First-principles data

[r²SCAN] LiCdAs (P4/nmm): net spin moment = 0.0 μB per atom
[r²SCAN] SrAuIn2 (Cmcm): ρ = 8.36 g cm⁻³, energy above the convex hull of competing phases = 6 meV per atom, atomization energy per atom = 3.14 eV atom⁻¹, DOS at the Fermi level = 0.31 per eV per atom